First-principles data

As1 In3 N2 in P3m1, No. 156 by DFT-PBE → D(E) averaged from about 0.2 eV below to about 0.2 eV above E$_{F}$ 0.167 states/eV per atom, direction-averaged Drude plasma frequency 2.205 eV, intraband plasma energy for polarisation parallel to the basal plane 2.475 eV, intraband plasma energy for polarisation parallel to the c axis 1.527 eV, product of resistivity and electron mean free path, averaged over directions 51.32 10⁻¹⁶ Ω m², ρλ figure of merit for basal-plane transport 42.42 10⁻¹⁶ Ω m²
WTaSe3Te in P3m1, -0.8% uniaxial strain along [11-20] by DFT (LDA) → D(E) averaged from about 0.2 eV below to about 0.2 eV above E$_{F}$ 0.652 states/eV per atom, strain energy E$_{s}$ 0.701 meV/atom, uniaxial normal stress (compression negative) -0.956 GPa